Computed values

formula; system; theory; remark; result
otherwise bare Si(001)-2×1 surface with rebonded SB-type steps; reaction H* + H* → H2(g) (recombinative desorption) at the two atoms of the upper terrace's last dimer (Ge-H and Ge-H), slab model with a 4.73 nm² lateral cell; transition-state theory on RPBE//r2SCAN+rVV10; "r2SCAN+rVV10 missed its lab check on barriers; the steps were kept buckled, though a level form with spins is lower in some methods"; "log10(k/s⁻¹) at 400 °C 2.1; log10(k/s⁻¹) at 600 °C 4.9; log10(k/s⁻¹) at 800 °C 6.6; log10(k/s⁻¹) at 1000 °C 7.8"
H-terminated Si(001)-(2×1) under +1.5% in-plane strain; reaction H* + H* → H2(g) (recombinative desorption) at neighbouring atoms of two dimers in one row (Si-H and Si-H), slab model with a 2.44 nm² lateral cell; transition-state theory on ωB97M-V//r2SCAN+rVV10; r2SCAN+rVV10 missed its lab check on barriers; "log10(k/s⁻¹) at 400 °C -7.1; log10(k/s⁻¹) at 600 °C -2.3; log10(k/s⁻¹) at 800 °C 0.8; log10(k/s⁻¹) at 1000 °C 2.9"
amorphous SiO2 with a surface OH concentration of 4.1 per nm²; "reaction O-H* + O-MoOCl3* → (O)2MoOCl2* + HCl (later ligand exchange; following O-H* + MoOCl4 → O-MoOCl3* + HCl; the grafted Mo is bonded to one O and one OH of the surface), slab model with a 1.45 nm² lateral cell"; transition-state theory on r2SCAN+rVV10; "this method missed its lab check on barriers; one patch of a glass that a learned potential made"; "log10(k/s⁻¹) at 100 °C -1.2; log10(k/s⁻¹) at 200 °C 1.7; log10(k/s⁻¹) at 300 °C 3.6; log10(k/s⁻¹) at 400 °C 4.9"